First-principles data

formula	symmetry	case	functional	d_min(C–O), q = -2 [angstrom]
HfZrO4	P-1	interstitial C, an ordered alloy	HSE06	1.39